Calculated properties

With r²SCAN, we obtain for Ca4Sn2S3O5 (#6) (biaxially strained by -1% in the (001) plane) a volume of 17.3 A^3/atom.
With HSE06, we obtain for Ti2ZnO (Cmcm) a volume of 12.5 A^3/atom.